First-principles data

| crystal | space group | system | functional | remark | result |
|---|---|---|---|---|---|
| unsupported 8-cation-layer ZrO2 (100) slab cleaved from the cubic Fm-3m phase | - | uncovered surfaces, symmetry kept fixed | r2SCAN+rVV10 | not checked against measurements; keeps its phase only while its symmetry is held | surface energy (mean of both faces) 2.69 J/m2; energy relative to the bulk monoclinic (P21/c) phase 679.1 meV per cation; energy above the lowest structure found for this film 286 meV per cation; magnitude of the difference between its faces' vacuum levels 0.00 eV |
| free-standing (010) slab of polar orthorhombic (Pca21) Hf0.5Zr0.5O2 with 6 cation layers | - | c as the polar axis, Hf layers alternating with Zr layers, each surface carrying 1 adsorbed HF per 27 Å² | PBEsol on r2SCAN+rVV10 geometries | not checked against measurements | surface energy (mean of both faces, relative to the crystal and free HF at 0 K) 0.46 J/m2; energy relative to the bulk monoclinic (P21/c) phase and free HF at 0 K 182.4 meV per cation; energy of the crystal that it was cut from relative to the bulk monoclinic (P21/c) phase 55.2 meV per cation; energy change from the bare film (per HF taken up, negative if favorable) -2.229 eV |
| free-standing HfO2 slab (parent phase: antipolar orthorhombic Pbca, orientation: (201), cation layers: 5) | - | pristine surface, indexed using lattice parameters 10.0, 5.2 and 5.0 Å | one-shot HSE06 on r2SCAN+rVV10 orbitals and geometries | not checked against measurements; it may have no barrier to the lower form; only metastable | surface energy (mean of both faces) 1.59 J/m2; energy relative to the bulk monoclinic (P21/c) phase 790.5 meV per cation |
| Rh2Si | Pnma | (110) surface, outer planes as cut: Rh/Rh/Rh/Si at depths of 0.0/0.2/0.6/0.8 Å, axes: 5.5 × 3.9 × 7.4 Å | r2SCAN+rVV10//rev-vdW-DF2 | not checked against measurements | surface energy (at mid-range chemical potentials) 2.88 J/m2 |